Simulation summary

compound	case	theory	remark	charge state stable throughout the band gap of amorphous InGaZnO4 [e]
extra H atom at an interstitial site near the amorphous HfO2/amorphous InGaZnO4 interface	distance to interface 1 = 1.3 Å, in a-HfO2, CN(O) = 1 at q = +1, CN(Hf) = 2 at q = -1	HISS	one site in one model; shallow levels aren't counted	1
substitutional tin (Sn_Ga) with additional hydrogen near the a-SiO2/a-InGaZnO4 heterointerface	distance from interface 1 into the amorphous InGaZnO4: 0.2 Å	HISS	one site in one model; shallow levels aren't counted	2
an O vacancy near the interface of amorphous Al2O3 on amorphous InGaZnO4	5.1 Å into the amorphous InGaZnO4 from interface 2, at a site bonded to 2 In + 2 Zn	r2SCAN meta-GGA	one site in one model; shallow levels aren't counted; includes a wider rearrangement of the stack; a lower structure may be missing	2